Calculated properties

transition-state theory on r²SCAN+rVV10 (no better than guessing on published processes) gives the initial uptake of tetrakis(dimethylamido)hafnium after the inhibitor benzaldehyde (100 Pa; a layer with a one-molecule gap in each cell wherever it stays) on bare W(110) vs. a-HfO₂ (6.7 OH/nm²) (gas-phase precursor at a pressure of 10 Pa) (remark: this method missed its lab check on sticking probabilities; first steps on ideal surfaces, not a film's selectivity; one patch of a glass that a learned potential made; this approach missed its lab check on selectivity; uptake on W(110) may be too high) a log10 of the uptake rate ratio of W(110) to HfO₂ at 150 °C of 0.0, a log10 of the uptake rate ratio of W(110) to HfO₂ at 250 °C of 0.0 and a log10 of the uptake rate ratio of W(110) to HfO₂ at 350 °C of 0.0.